We ran r2SCAN+rVV10 on Tl2Ge3Br8 [C2/m] and found that its electron effective mass is 0.62 electron masses. When SrYbH2Cl2 [P4mm] is calculated with DFT (r2SCAN), the electron effective mass is 0.57 electron masses. When monoclinic Zn<sub>3</sub>PBr<sub>2</sub>F [Pm] is calculated with r2SCAN+rVV10, the electron effective mass is 0.28 electron masses. When rhombohedral AlTc<sub>3</sub>O<sub>12</sub> [R3c] is calculated with DFT (r2SCAN), the electron effective mass is 8.90 electron masses.